Cu substituting for Al at the metastable form of the coincidence interface of RuAl(110) with O-terminated α-quartz SiO2(0001), one impurity atom per 1.26 nm², near-coincidence match of 10:6 surface cells, in-plane rotation 0°, misfit accommodated by straining SiO₂ 1.1% and -1%
functional: RPBE
remark: not checked against measurements; an idealized interface, with no sites tried inside the SiO2; the partner has distorted; the clean interface may be only metastable; the host has moments that may be an artifact; the interface was relaxed in a higher electronic state
segregation energy at the most stable site, relative to a substitutional site in bulk RuAl (negative = favorable segregation): -0.85 eV

Mo substituting for Al at the Σ5 (310)[001] symmetric tilt grain boundary in CsCl-type RuAl, substituting on the most compressed Al site, one solute atom per 0.84 nm²
functional: DFT (r2SCAN)
remark: not checked against measurements
energy change on moving the solute from a substitutional site in bulk RuAl to the segregation site: 1.02 eV

Ti substituting for Ru at the coincidence interface of RuAl(110) with Ti-terminated TiN(111), substitution at the most open Ru site, coverage one solute per 1.64 nm², 13 and 21 surface cells matched, relative rotation 11.3°, TiN strained 1.7% and -1.2%
functional: DFT (r2SCAN)
remark: not checked against measurements; an idealized interface, with no sites tried inside the TiN
energy change on moving the solute from a substitutional site in bulk RuAl to the segregation site: 0.62 eV